Simulation summary

According to r2SCAN+D3(BJ), I4 Na3 Tl1 [No. 65] has a static relative permittivity of 8.8. According to GGA-PBEsol, Cs1 H1 Sn1 [No. 11] (remark: without LO-TO splitting) has a highest phonon wavenumber at q = 0 (without LO–TO splitting) of 1505 cm⁻¹. According to SevenNet-l3i5+D3(BJ) (machine-learned potential), In1 Na1 O4 Sn1 [No. 82] has a Hill shear modulus of 12.68 GPa, a Young's modulus (Voigt–Reuss–Hill average) of 34.39 GPa, a second-order elastic constant C11 of 48.79 GPa, a second-order elastic constant C12 of 35.29 GPa, a second-order elastic constant C13 of 36.07 GPa and a second-order elastic constant C33 of 46.21 GPa. At the PBEsol on HSE06 bands + spin-orbit coupling level, Mg2SSe [R-3m] (-2% biaxial strain in the (0001) plane) shows a μn (directional avg., T = 300 K) of 151.2 cm²/(V s), an average electron mobility in the strained plane at 300 K of 146.1 cm²/(V s), an electron drift mobility at 300 K, perpendicular to the strain plane of 161.6 cm²/(V s), an isotropically averaged hole mobility (T = 300 K) of 42.10 cm²/(V s), an average hole mobility in the strained plane at 300 K of 59.99 cm²/(V s) and a μp normal to the strained plane at 300 K of 6.312 cm²/(V s).